First-principles data

According to r²SCAN-D4//ωB97X-D3(BJ), the gas-phase ion-pair formation e⁻ + MgCl(NMe2) → Mg(NMe2)⁺ + Cl⁻ + e⁻ (remark: not checked against measurements; a ground state's spin is unsure) has a thermochemical threshold energy at 0 K of 7.90 eV.

According to ωB97M-V//ωB97X-D3(BJ), the gas-phase dissociative ionization e⁻ + MoCl2(PMe3)2 → MoCl(PMe3)2 + Cl⁺ + 2 e⁻ (remark: not checked against measurements; a ground state's spin is unsure) has a thermochemical threshold energy at 0 K of 17.68 eV.